DFT results

CsO₂Cl(100) (space group Cmcm, no. 63), 6.5 Å film / HSE06 hybrid DFT / ionization energy: 5.68 eV
Ca2CrNbO6 (space group P21/c), neutral Nb vacancy, 40-atom cell / HISS (remark: not the ground state) / calculated max. energy gap near E_F: 2.892 eV / calculated energy separation between the highest filled and lowest empty states: 2.892 eV / cell spin magnetic moment: 7 Bohr magnetons / largest on-site spin moment: 1.757 Bohr magnetons
CmO₂(111) (space group Fm-3m, no. 225), 9.3 Å film / HSE06 hybrid DFT (remark: doubtful: it includes the strain energy of another functional's geometry) / surface energy γ: 0.65 J m⁻²
NbPt3 (space group I4/mmm) / BEEF-vdW / DOS within ~0.4 eV of E_F: 0.567 states/eV per atom